r²SCAN+U run on CaZnMn(AsO4)2(OH)·H2O in P1 finished: cell volume per atom = 10.4 A^3/atom
DFT-r2SCAN run on AgAl(SeO4)2 in C2/m finished: m_e* = 0.48 m₀
DFT-r2SCAN run on Cr3Ni2Rh6 in P-1 finished: net spin moment = 0.00 μB per atom
DFT-r2SCAN run on KYP2S7 in P21/c finished: heat of formation = -1.06 eV/atom
r²SCAN+U run on NaLiWF6 in C2/c finished: effective density of states at the valence band edge at room temperature = 8.9e+20 cm⁻³, energy separation to the next valence band of the same spin = 0.00 eV
r²SCAN+rVV10 run on RbPaF6 in Cmme finished: heat of formation = -3.79 eV/atom
DFT-r2SCAN run on Sr6Ag2Ga in Fmmm finished: number of electrons in occupied 4d states per Ag atom = 9.9, mean energy of the filled silver 4d states measured from the Fermi level = -4.87 eV, number of electrons in occupied 4s states per Ga atom = 1.7, mean energy of the filled gallium 4s states measured from the Fermi level = -5.64 eV, number of electrons in occupied 4p states per Ga atom = 3.5, mean energy of the filled gallium 4p states measured from the Fermi level = -0.92 eV
r²SCAN+rVV10 run on PdTe2 (palladium ditelluride) in Cmc21 finished: interband ε_2 at 3 eV = 7.5, interband ε_2 at 5 eV = 2.8
r²SCAN+rVV10 run on CsCl-type strontium telluride finished: nearest-neighbour bond length d(Sr–Te) = 3.51 Å
DFT-r2SCAN run on Ca4O(PO4)2 in P21 finished: m_e* = 0.57 m₀
DFT-r2SCAN run on ScWMn4 in F-43m finished: shear modulus G = 73.7 GPa, E = 175 GPa, Poisson ratio (ν) = 0.19, D_calc = 8.41 g/cm³, bulk modulus = 93.1 GPa, universal anisotropy = 0.03
DFT-r2SCAN run on MnIrGe in P-62m finished: total DOS at the Fermi energy calculated with SOC = 0.27 per eV per atom
HSE06 + spin-orbit coupling run on Bi2Te3 (bismuth telluride) in R3m finished: smallest principal electron effective mass = 0.17 m₀, conduction-band effective mass along the heaviest axis = 2.6 m₀, n-type DOS effective mass = 0.58 m₀, electron effective density of states (Nc) at room temperature = 1.1e+19 cm⁻³, hole effective mass = 0.58 m₀, hole effective mass along the lightest direction = 0.48 m₀; vs measured: Bi2Te3 (R-3m): hole mass = 0.21 m_e (300 K); Bi2Te3 (tetradymite, R-3m): electron mass = 0.58 m_e (density-of-states)
DFT-r2SCAN run on ordered AgAlSe1.5S0.5 in C2 finished: number of electrons in occupied 4d states per Ag atom = 9.9, occupied Ag 4d band center relative to the valence band maximum = -2.85 eV, number of electrons in occupied 3p states per Al atom = 1.6, number of electrons in occupied 4p states per Se atom = 4.7, occupied Se 4p band center relative to the valence band maximum = -2.64 eV, number of electrons in occupied 3p states per S atom = 4.8
r²SCAN+rVV10 run on ordered KI0.8Cl0.2 in Immm finished: cell volume per atom = 40.4 A^3/atom
r²SCAN+U run on LiAc3Co2O9 in P-3m1 finished: number of electrons in occupied 3d states per Co atom = 6.9, occupied Co 3d band center relative to the valence band maximum = -3.51 eV, number of electrons in occupied 6d states per Ac atom = 1.0, occupied Ac 6d band center relative to the valence band maximum = -2.49 eV, number of electrons in occupied 5f states per Ac atom = 0.4, occupied Ac 5f band center relative to the valence band maximum = -2.17 eV
DFT-r2SCAN run on Sc6P3SeS2 in C2/m finished: elastic constant C46 = -8.2 GPa
r²SCAN+rVV10 shifted to the HSE06 gap run on RbTbTe2 in R-3m (remark: 4f levels left out) finished: calculated absorption onset relative to the band gap = 0.99 eV, E_onset (direct absorption, α = 10/μm) = 2.96 eV, α_dir(589 nm) = 0.00 per μm, maximum theoretical PV efficiency for a 0.5-micrometer-thick absorber (direct absorption only) = 3.4 %
r²SCAN+rVV10 run on RbCeP2S6 in P21/c finished: mean Bader effective charge Q_B of Rb = 0.84 e, mean Bader effective charge Q_B of Ce = 1.94 e, mean Bader effective charge Q_B of P = 1.39 e, mean Bader effective charge Q_B of S = -0.93 e
GW (G0W0 from r²SCAN) run on ordered LiTa0.5Nb0.5O3 in P4mm finished: calculated minimum direct band gap = 4.16 eV, Z factor at the valence band edge = 0.75, Z factor at the conduction band edge = 0.80, calculated SOC-corrected band gap = 4.09 eV, calculated minimum direct band gap with spin-orbit coupling = 4.15 eV
DFT-r2SCAN run on Ti2RhPd in P4/mmm finished: DOS at E_F = 0.88 per eV per atom
r²SCAN shifted to the HSE06 gap run on Tl2PbCr2O8 in R-3m finished: n_⊥c (λ = 589 nm) = 2.49, n_c(589 nm) = 2.39
DFT-r2SCAN run on Y2NiCu3 in Pmm2 finished: yttrium 4d density of states at the Fermi energy per eV per yttrium atom = 0.96, nickel 3d density of states at the Fermi energy per eV per nickel atom = 0.46, copper 3d density of states at the Fermi energy per eV per copper atom = 0.088
r²SCAN+U run on CaLa2Cr2Ti2O12 in C2 finished: number of electrons in occupied 3d states per Ti atom = 1.9, occupied Ti 3d band center relative to the valence band maximum = -3.65 eV, number of electrons in occupied 2p states per O atom = 4.9, occupied O 2p band center relative to the valence band maximum = -2.70 eV
DFT-r2SCAN run on Ni6Ga5 in C2/m finished: cell volume per atom = 12.2 A^3/atom
DFT-r2SCAN run on Sc3PtCu2In3 in P-62m finished: free-carrier plasma frequency = 3.40 eV, √⟨v_F²⟩ = 4.09 ×10⁵ m/s, electrical resistivity times electron MFP = 18.0 ×10⁻¹⁶ Ω m², smallest principal plasma frequency = 2.31 eV, maximum plasma energy ħω_p = 4.91 eV, figure of merit ρλ along the optimal transport axis = 8.95 ×10⁻¹⁶ Ω m²
r²SCAN+U run on K3MgTi7O16 in P1 finished: opposite-spin valence band edge below the VBM = 3.02 eV, opposite-spin conduction band edge above the CBM = 0.02 eV
DFT-r2SCAN run on V5WCr4 in P4/mmm finished: nearest-neighbour bond length d(V–Cr) = 2.55 Å, nearest-neighbour bond length d(V–W) = 2.63 Å
DFT-r2SCAN run on ScMn7Fe5 in Cm finished: shortest Fe–Fe bond length = 2.37 Å, shortest Mn–Mn bond length = 2.43 Å, nearest-neighbour bond length d(Mn–Fe) = 2.47 Å, nearest-neighbour bond length d(Sc–Mn) = 2.87 Å
DFT-r2SCAN run on Ca3Sn4 in Immm finished: DOS at E_F = 0.38 per eV per atom
r²SCAN+rVV10 shifted to the HSE06 gap run on KPuGe2Br8 in P-1 finished: refractive index in the long-wavelength limit = 1.92, clamped-ion dielectric permittivity ε(∞) = 3.68, refractive index at 589 nm = 1.97, Δn (long-wavelength limit) = 0.105, Δn at 589 nm = 0.125, V_d = 24
DFT-r2SCAN run on SrZn7Al5 in Imm2 finished: strontium 4d density of states at the Fermi energy per eV per strontium atom = 0.31, zinc 3d density of states at the Fermi energy per eV per zinc atom = 0.010, aluminum 3p density of states at the Fermi energy per eV per aluminum atom = 0.24